Calculated properties

crystal & space group & theory & result \\
\hline
Ta2NbW & P4/mmm & r2SCAN meta-GGA & V/N 17.4 A^3/atom \\
hexagonal Nb4GeB2As & P-6m2, no. 187 & r2SCAN meta-GGA & free-carrier plasma energy without interband screening 3.63 eV; lowest bare plasma energy over all polarisations 2.75 eV; lowest bulk plasmon energy 20.49 eV; solar absorptance of an opaque sample 48 %; light transmittance τv of a 10 nm layer 26 %; spectral extent of optical hyperbolicity 0.00 eV \\